Task: estimate the r²SCAN+rVV10 result for initially bare rutile TiO2(110), after replacing 7.8 O per nm² by 2 Cl each (1.15 nm² cell) (remark: a rebuilt layer, which a real surface needn't reach; from a provisional projection; sensitive to the slab's thickness).
Answer: mean Cl-Ti ICOHP for added chlorine bonded to 1 Ti -4.85 eV and mean Cl-Ti bond order (ICOBI) for added Cl bonded to 1 Ti 1.09